Simulation summary

Q: What does vdW-DF2 give for Cl2 adsorbed on bare W(110) (coverage 0.88 per nm², reacted: split into 2 × Cl (on W), 1 Cl-Cl bond opened)?
A: The minimum Cl-W distance between adsorbate Cl and surface W is 2.57 angstrom.